Compound, Symmetry, Theory, Density of states N(E) averaged over approximately E_F ± 0.2 eV [states/eV per atom]
rhombohedral Ca2Pd3Au, "R-3m, rhombohedral", rMS-RPBEl, 0.448
monoclinic Cu2CdSnSeSTe2, "Cm, monoclinic", PBEsol, 0.079